Compound  Symmetry  System  Method  Remark  Result
Sn guest atoms at the symmetric (11-21)[1-100] tilt boundary of hcp Ru  -  substituting for Ru, 2.39 solute atoms per nm²  r2SCAN + Landauer transport  this method missed its lab check on pure metals' clean boundaries; may not be converged  solute-induced increase in specific grain boundary resistance 0.163 fΩ m²; areal resistance 0.559 fΩ m²; mean electron reflectance 46.7 %; Landauer conductance per unit area 0.8357 ×10¹⁵ S/m²
amorphous ternary oxide containing gallium and zinc in a mole ratio of 1 to 1  -  Zn atom (bonded to 4 O; 3.50 Å from the defect) at interstitial H (charge -1; as a hydroxyl; nearest metals Zn at 2.5 Å, Ga at 2.6 Å, Zn at 2.6 Å, Zn at 2.6 Å and Zn at 2.6 Å)  LAK on r2SCAN geometries  such values missed their lab check; a learned potential made the glass; it may ionize in a larger cell; metals trap two of the electrons, and in HSE06 such forms are almost never as stable as charge +1; includes a lasting rearrangement of the glass  C_Q (e²qQ/h) of ⁶⁷Zn -25.2 MHz
reaction Al(N(CH3)2)* + H* → Al* + HN(CH3)2* on Al-terminated Al3Ti(110)  -  -  RPBE//rev-vdW-DF2  this method puts whole depositions too far uphill  reaction energy relative to isolated adsorbed species, without coadsorbate interactions -0.31 eV
trilayer with MoS2 outer layers and a WS2 middle layer, arranged AbA CaC AcA starting from the lowest layer  -  sites lettered from the bottom, anions in capitals, strained to a common lattice  optB86b-vdW  not checked against measurements  interlayer spacing between layers 1 and 2 from the bottom (nearest atomic planes) 3.053 Å; interlayer spacing between layers 2 and 3 from the bottom (nearest atomic planes) 3.066 Å
a shorted capacitor of polar (Pca21) HfO2 (001) between N-ended MoN(0001) electrodes  -  8 cation planes thick, NiAs-type MoN strained to fit the film, abrupt single-domain model, polarization counted from cubic fluorite, polarity named as it started, at the interface that the polarization points away from  r2SCAN+rVV10  not checked against measurements; the electrode is strained by up to 5.7%; the film didn't stay uniform, so its phase and any polarization are only the starting ones; an electrode reconstructed; the film reconstructed here  density of atomic contacts across the interface between film-side O and electrode-side Mo 7.6 per nm²; shortest O(film)–Mo(electrode) distance 1.89 Å; avg. contact length, film O to electrode Mo 1.99 Å; density of atomic contacts across the interface between film-side Hf and electrode-side Mo 7.6 per nm²; shortest Hf(film)–Mo(electrode) distance 3.13 Å; avg. contact length, film Hf to electrode Mo 3.50 Å
the reaction Zn(C2H5)* → Zn* + C2H5* on Co(0001)  -  -  r2SCAN+rVV10//rev-vdW-DF2  this method puts whole depositions too far uphill  reaction energy relative to isolated adsorbed species, without coadsorbate interactions -0.12 eV
Si(100) 2×1 with both atoms of every dimer bearing one F  -  etch step (*Si)GeF3 + HF(g) → *SiH + GeF4(g) (HF breaking the last Ge-Si back bond; once the site has reacted with 2 F2; Ge in place of the reacting Si atom), 1.18 nm² cell  ωB97M-V//r2SCAN+rVV10 with a CCSD(T) cluster correction  r2SCAN+rVV10 missed its lab check on barriers  barrier height measured from the adsorbed state 2.46 eV; energy of the TS referenced to the separated reactants 2.12 eV; activation energy of the reverse reaction, measured from the adsorbed products 2.56 eV; highest overall barrier between any state and a later state, with the desorption step counted 2.46 eV
MoF* dissociation to Mo* and F* on the Si-terminated (112) surface of tetragonal MoSi2  -  -  rev-vdW-DF2  this method missed its lab check  reaction barrier measured from the adsorbed reactant 0.64 eV
Si(OSiH3)(OH)2–OSiH3 + H2O (aqueous Si–O cleavage assisted by HF, SiO2 cluster model)  -  3 further explicit waters, etchant at 1 mol/L, associative path  ωB97M-V/SMD//B3LYP-D4  this method missed its lab check  maximum Gibbs energy rise from the reactants or any minimum to a later transition state at 25 °C 89.9 kJ mol⁻¹; log10 of the Eyring rate constant per bond (s⁻¹) at 25 °C and 1 M etchant -3.0; log_10 of the per-bond second-order Eyring rate constant (M⁻¹ s⁻¹) at 25 °C in the dilute limit -3.0
gas-phase dissociative electron attachment e⁻ + SnMe3(OiPr) → SnMe3⁻ + OiPr  -  -  B2GP-PLYP-D3(BJ)//ωB97X-D3(BJ)  not checked against measurements  thermochemical threshold at 0 K 2.07 eV
RP Ca3Zr2O7  -  (001) film at -2% biaxial strain, space group Cmc21, the ideal Ruddlesden-Popper cell's axes a ≤ b  DFT (PBEsol)  not checked against measurements  mean Zr polar displacement along the a axis 0.034 Å; site-averaged Zr polar displacement δb 0.034 Å; polar displacement parallel to c averaged over zirconium sites 0.000 Å; formal-charge ionic polarization 12.9 μC/cm²
RhSi  Pnma  C at the Si position (C_Si)  RPBE + defect scattering theory  not checked against measurements; only the initial slope, as a whole at.% may add far less  Tr(Δρ0)/(3c) (c → 0) 73.6 μΩ cm per at.%
amorphous In-Ga-Zn oxide (In:Ga:Zn = 2:1:1)  -  O atom (bonded to 1 In, 1 Ga and 2 Zn; 3.00 Å from the defect) at an O vacancy (charge 0; the missing O was bonded to 1 Ga and 2 Zn; nearest metals Ga at 1.6 Å, Zn at 1.6 Å, Zn at 2.8 Å, Zn at 3.0 Å and Zn at 3.3 Å)  r2SCAN meta-GGA  such values missed their lab check; a learned potential made the glass  C_Q(¹⁷O) 1.93 MHz; electric-field-gradient (EFG) asymmetry η 0.63
wurtzite AlN  P63mc  Na at the Al position (Na_Al), charge -2, no free-carrier scattering, averaged over directions  HSE06 (partly with r2SCAN force constants) + T-matrix and Boltzmann transport  the same calculation in r2SCAN missed its lab check on dopants that give free carriers; the defect's scattering is probably a little low  300 K lattice thermal conductivity at a defect density of 1E17 cm-3 340 W m-1 K-1; lattice component of the thermal conductivity at room temperature with 1 × 10¹⁸ defects per cm³ 334 W m-1 K-1; κL at room temperature with 1 × 10¹⁹ defects/cm³ 295 W m-1 K-1; phonon thermal conductivity at room temperature and a defect density of 1 × 10²⁰ cm⁻³ 175 W m-1 K-1; phonon heat conductivity for 1 × 10²¹ defects per cubic centimeter at room temperature 66.1 W m-1 K-1
Ru monomer on Cu(100) with a quarter of the first-layer atoms replaced by Ti  -  -  DFT (PBEsol)  the added element's arrangement is assumed  adatom–Ti bond length (shortest) at the lowest-barrier diffusion transition state 2.35 Å; Δz from the clean surface's topmost atom, at the saddle point of the hop with the lowest activation energy 1.34 Å; net Bader charge at the saddle point of the lowest-energy hopping path -0.66 e; adatom local spin magnetic moment, magnitude, by Hirshfeld analysis at the saddle of the minimum-barrier hop 0.02 μB
reaction of Ga(C2H5)3 with HCl to form Ga(C2H5)2Cl and C2H6 in the gas phase  -  -  transition-state theory with Eckart tunneling on ωB97M-V//ωB97X-D3(BJ)  this method missed its lab check on rates  log10 k_HPL at 100 °C (k in cm³/molecule/s) -15.1; log10 k_HPL at 200 °C (k in cm³/molecule/s) -14.7; log10 k_HPL at 300 °C (k in cm³/molecule/s) -14.4; log10 k_HPL at 400 °C (k in cm³/molecule/s) -14.2
tetragonal HfO2 in P42/nmc with Gd at 6.25% and Sc at 6.25% of the cation sites and O vacancies at 3.12% of the O sites for charge neutrality  -  stress-free, one quasi-random Hf28Gd2Sc2O62 cell  HSE06 hybrid DFT  the same calculation in r2SCAN+rVV10 missed its lab check; the tetragonal cell is distorted, and is tetragonal only on average  mean static k value at fixed strain 25.1; smallest eigenvalue of the static εr tensor at zero strain change 21.3; intermediate principal component of the static permittivity tensor (clamped) 25.5; maximum principal value of the clamped static dielectric tensor (constant strain) 28.6
(0001) face of beta-Si3N4 carrying 6.0 NH2 sites and 6.0 NH sites per nm²  -  band of the symmetric N-H stretch of NH2 bonded to Hf and Si (one mode per cell) at the reacting site after the step N-H* + Hf(NMe2)4 → N-Hf(NMe2)3* + HNMe2, 1.5 nm² cell  DFT (PBEsol)  the product may have lower forms  average length of the bonds undergoing the stretching vibration 1.028 Å
am-InGaZnO4  -  O atom (bonded to 2 Ga and 1 Zn; 2.94 Å from the defect) at an O vacancy (charge 0; the missing O was bonded to 1 Ga and 2 Zn; nearest metals Zn at 1.6 Å, Ga at 1.7 Å, Zn at 1.8 Å, Zn at 2.7 Å and Zn at 3.3 Å)  LAK on r2SCAN geometries  such values missed their lab check; a learned potential made the glass  C_Q(¹⁷O) 4.11 MHz
gaseous AlH(OH2)  -  name: aquahydridoaluminium  B2GP-PLYP-D3(BJ)//ωB97X-D3(BJ)  not checked against measurements  anion vertical detachment energy (anion consists of loosely bound fragments) 0.53 eV
Al + La system (two neutral atoms in free space)  -  lowest electronic state found  scalar-relativistic r2SCAN  -  excitation energy from the lowest to the next electron configuration found at 0.25 Å 0.16 eV; excitation energy from the lowest to the next electron configuration found at 0.3 Å 0.61 eV; excitation energy from the lowest to the next electron configuration found at 0.35 Å 0.37 eV; excitation energy from the lowest to the next electron configuration found at 0.5 Å 0.16 eV; excitation energy from the lowest to the next electron configuration found at 0.6 Å 0.01 eV; excitation energy from the lowest to the next electron configuration found at 0.7 Å 0.15 eV
SiO2 on Si(110), model 2  -  Si dangling bond (backed by three Si, a centre of the Pb family) near the interface, 1.2 Å into the Si from interface 1  r2SCAN meta-GGA  one site in one model; one charge is only metastable; the same calculation in HSE06 failed its lab check  thermodynamic charge-state transition energy (+1/0) from the top of the silicon valence band -0.10 eV
fluorinated α-Al2O3(0001), with 15.3 F per nm²  -  reaction Al* + 3 F* + Hacac(g) → Al vacancy + AlF2(acac)(g) + HF(g) at a top Al atom (originally bonded to 3 O and 3 F), 1.37 nm² cell  ωB97M-V//r2SCAN+rVV10  r2SCAN+rVV10 missed its lab check on which materials etch  overall energy of reaction per atom etched 3.46 eV
S at the Σ11 (332)[1-10] STGB in bcc Mo  -  one solute atom per 0.93 nm²  r2SCAN meta-GGA  only its sign was checked against measurements  change in Griffith work of interfacial separation per solute atom (Rice-Wang, negative if embrittling), solute at the energetically preferred site on either fracture surface -2.25 eV; change in work of separation per unit area (solute at its most stable site on either fracture surface) -0.39 J/m²